* m-HfO<sub>2</sub>(010) with TiN(001) top and bottom electrodes, N on O's site (4.3 Å into the monoclinic HfO2(010) from the electrode's outer plane; nearest its centre are N at 0.0 Å, Hf at 2.1 Å and Hf at 2.2 Å) in a stack: PBEsol on r²SCAN geometries (remark: atoms' shifts narrowly missed their lab check; one small model of the interface; the stack has a lower, rebuilt form; includes a wider rearrangement of the stack) initial-state O 1s binding-energy shift caused by the defect (one atom 2.7 Å from the defect's centre, the higher in value of 2 sorts there) 0.25 eV, initial-state O 1s binding-energy shift caused by the defect (mean over 2 atoms 2.8 Å from the defect's centre) -0.12 eV, initial-state O 1s binding-energy shift caused by the defect (one atom 3.1 Å from the defect's centre) 0.55 eV, initial-state O 1s binding-energy shift caused by the defect (one atom 3.4 Å from the defect's centre) -0.20 eV, initial-state O 1s binding-energy shift caused by the defect (one atom 3.6 Å from the defect's centre) 0.09 eV, initial-state Hf 4f binding-energy shift caused by the defect (one atom 3.7 Å from the defect's centre) 0.04 eV
* amorphous Al<sub>2</sub>O<sub>3</sub> film on amorphous InGaZnO<sub>4</sub>, Ga vacancy with added 2 H (charge -1; 2.0 Å into the amorphous InGaZnO4 from the interface; nearest its centre are H at 1.0 Å, H at 1.1 Å and O at 1.6 Å) in a stack: PBEsol on HSE06 geometries (remark: atoms' shifts narrowly missed their lab check; one small model of the interface; includes a wider rearrangement of the stack; a lower structure may be missing) initial-state O 1s binding-energy shift caused by the defect (one atom 1.6 Å from the defect's centre) 0.42 eV, initial-state O 1s binding-energy shift caused by the defect (one atom 1.8 Å from the defect's centre) 0.32 eV, initial-state O 1s binding-energy shift caused by the defect (one atom 2.0 Å from the defect's centre) -0.83 eV, initial-state O 1s binding-energy shift caused by the defect (one atom 2.2 Å from the defect's centre) -0.76 eV, initial-state Ga 2p binding-energy shift caused by the defect (one atom 2.5 Å from the defect's centre) -0.39 eV, initial-state Zn 2p binding-energy shift caused by the defect (one atom 2.7 Å from the defect's centre) 0.00 eV